Simulation summary

As measured, Ru2SrO6 (P-31m) has an ordered moment of 1.3 μB (for Ru). DFT (r2SCAN) gives Ru$_{2}$SrO$_{6}$ (space group No. 162) a largest atomic magnetic moment of 1.41 μB, a magnetization of 0.00 T and a ferromagnetic stabilization energy relative to the lowest competing magnetic order of -207 meV per magnetic atom.